First-principles data

According to ωB97X-D3(BJ), gaseous Mo(NtBu)H⁻ (triplet, anion of: (tert-butylimido)hydridomolybdenum) (remark: a ground state's spin is unsure) has a zero-point energy correction of 3.560 eV.

At the B2GP-PLYP-D3(BJ)//ωB97X-D3(BJ) level, homolytic cleavage of the W–Br bond in gaseous WBr (remark: not checked against measurements; a ground state's spin is unsure) shows a D_0 of 3.75 eV.

At the r2SCAN+rVV10 level, Y-doped wurtzite GaN with Y on 33.3% of cation sites ((0001) film, biaxial strain ε = +3%, one Ga32Y16N48 quasirandom cell, no domain walls) (remark: not checked against measurements) shows a stiffness tensor element c11 of 213 GPa, a stiffness tensor element c12 of 108 GPa, a stiffness tensor element c13 of 103 GPa, a stiffness tensor element c33 of 198 GPa and a stiffness tensor element c44 of 77 GPa.

According to DFT (PBEsol), the band of the Si-N stretch of NH2 bonded to Hf and Si (one mode per cell) at the reacting site after the step N-H* + HfCl4 → N-HfCl3* + HCl on Si(100)-(2×1), with one NH2 and one H on each dimer, and every NH2 on the same side of the row (1.2 nm² cell) (remark: the product may have lower forms) has a harmonic vibrational wavenumber ν̃ of 648 cm-1.

At the HSE06 hybrid DFT level, an adatom of S on free-standing monolayer 2H-MoSe2 (remark: such sites, shapes and spins missed their lab check) shows a total magnetic moment (spin only) in charge state 0 of 0.0 Bohr magnetons, a d(S–Se) to the nearest neighbour at q = 0 of 2.08 Å, an elevation of the sulfur atom above the sheet's outer plane of atoms with charge 0 of 1.99 Å, a Q_B(S) at q = 0 of -0.39 e, a total magnetic moment (spin only) in charge state -1 of 1 Bohr magnetons and a d(S–Se) to the nearest neighbour at q = -1 of 2.10 Å.

At the r2SCAN meta-GGA level, the Cu vacancy on Al-terminated C2/m CuAl(110) (ideal cut, lowest-energy termination, cell with β = 125°) (remark: this method missed its lab check on pure metals' adatoms; its lowest form is Al vacancy plus Al on Cu's site; a lower path may exist; a lower form of the defect may exist; may depend on the cell's size; this ideal face wouldn't be stable in equilibrium; the path runs obliquely to this direction) shows a migration energy along [1-10] of 1.35 eV, a TS energy along [1-10] relative to the unreconstructed defect of 0.60 eV, a barrier height for migration crosswise to [1-10] of 1.35 eV and a TS energy across [1-10] relative to the unreconstructed defect of 0.60 eV.

At the HSE06-D3(BJ)//r2SCAN+rVV10 level, the reaction O-H* + Si2H6 → O-SiH3* + SiH4 on a-Al2O3 slab with 7.2 surface OH per nm² (in-plane cell area 1.11 nm²) (remark: r2SCAN+rVV10 missed its lab check on barriers; includes a surface proton's move; one patch of a glass that a learned potential made; other bonds change too; the slab has a lower form) shows an activation energy from the adsorbed state of 0.91 eV.

At the scalar-relativistic CCSD(T) level, an isolated pair of neutral H and Pb atoms (lowest electronic state found, relative to the separate atoms) (remark: not checked against measurements) shows an interaction energy at a separation of 0.07 Å of 8793.3 eV, an interaction energy at a separation of 0.1 Å of 5001.2 eV, an interaction energy at a separation of 0.125 Å of 3409.2 eV, an interaction energy at a separation of 0.15 Å of 2427.4 eV, an interaction energy at a separation of 0.2 Å of 1352.1 eV and an interaction energy at a separation of 0.25 Å of 836.8 eV.

At the r2SCAN+rVV10 level, atomic F adsorbed on bare α-quartz SiO2(0001), closed by siloxane bridges (coverage 0.70 per nm²) (remark: a bond of the surface opens) shows an E_def(surface) of 5.92 eV, an interaction term of the adsorption energy, with adsorbate and surface in their deformed geometries of -8.03 eV, a non-local van der Waals contribution to the adsorption energy of 0.00 eV, a zero-point energy change upon adsorption (ΔZPE) of 0.07 eV and a highest harmonic vibrational frequency of the adsorbate of 981 cm-1.

At the ωB97M-V//ωB97X-D3(BJ) level, the gas-phase dissociation RhCp(C2H4)⁺ → Rh(C2H4)⁺ + Cp (remark: not checked against measurements) shows a D(0 K) of 3.56 eV.

At the HSE06 on r2SCAN+rVV10 geometries level, a free-standing (01-11) film of 4 cation layers cut from hexagonal (P-3m1) La2O3 (hkl relative to a 3.9 Å × 3.9 Å × 6.1 Å cell, unpassivated) (remark: not checked against measurements) shows a specific surface energy (mean of both faces) of 0.7 J/m², an energy relative to the bulk hexagonal (P-3m1) phase of 286.6 meV per cation and a magnitude of the vacuum-level step across the film of 0.00 eV.

According to r2SCAN+rVV10 on rescaled rev-vdW-DF2 geometries, Sb_Co in CoAl(110) (Al/Co-terminated, site depth 2.1 Å) (remark: the same calculation in rev-vdW-DF2 missed its lab check on pure metals; the slab may have a lower magnetic state; metastable, as a structure with a displaced host atom lies over 1 eV lower) has a substitution energy ΔE_sub (Sb source: SbH3 gas minus 3/2 H2, Co sink: bulk ferromagnetic Co) of 1.92 eV and a segregation energy E_seg with respect to the same type of site at a depth of 4.1 Å (negative if this site is favoured) of -1.57 eV.

According to RPBE, hydrogen interstitial at the Σ75 asymmetric grain boundary (3 -4 0)/(2 -11 10) in face-centered cubic copper, misorientation angle 52.2° (site at rank 3 of 151 in descending stability according to a machine-learned interatomic potential, solute atoms per area 1.04 nm⁻²) (remark: not checked against measurements; may depend on the cell's size) has a segregation energy E_seg, referenced to the lowest-energy site in bulk Cu (negative means segregation is favorable) of -0.21 eV.

According to BEEF-vdW on rescaled rev-vdW-DF2 geometries, C in place of one Si atom 2.1 Å below the Ru/Si-terminated CsCl-type RuSi(110) surface (C relaxes off the site) (remark: the same calculation in rev-vdW-DF2 missed its lab check on pure metals) has a ΔE for host + CH4(g) → host with C in place of one Si + 2 H2(g) + Si(s) of 4.25 eV and a segregation energy E_seg with respect to the same type of site at a depth of 4.2 Å (negative if this site is favoured) of 0.10 eV.

At the RPBE level, a Σ33 (441) symmetric [1-10] tilt grain boundary in fcc iridium (remark: the same calculation in r2SCAN missed its lab check) shows a GB energy of 1.529 J/m².

At the scalar-relativistic CCSD(T) level, an isolated pair of neutral S and V atoms (lowest electronic state found, relative to the separate atoms) (remark: not checked against measurements) shows an interaction energy at a separation of 1.3 Å of 15.64 eV, an interaction energy at a separation of 1.4 Å of 8.290 eV, an interaction energy at a separation of 1.5 Å of 3.467 eV, an interaction energy at a separation of 1.6 Å of 0.219 eV and an interaction energy at a separation of 1.8 Å of -3.223 eV.